## Si39C41 in No. 111, V_Si^0
r2SCAN meta-GGA results
M_tot(with vacancy) − M_tot(pristine): 0.00 Bohr magnetons

## NaSn2I5 in Cmcm, (010) surface
r2SCAN meta-GGA results
surface formation energy: 0.1 J/m2